DFT results

At the RPBE level, F diffusion along the Σ11 (332)[1-10] symmetric tilt grain boundary in bcc W (remark: the same calculation in r2SCAN missed its lab check) shows an excess energy of F on a substitutional site over the most favorable F configuration there of 0.65 eV and an energy of F in the interstitial position above its ground-state configuration there of 0.00 eV.